First-principles data

According to GW (G₀W₀@PBE), NaCl-type LiH has a calculated smallest direct gap of 4.812 eV.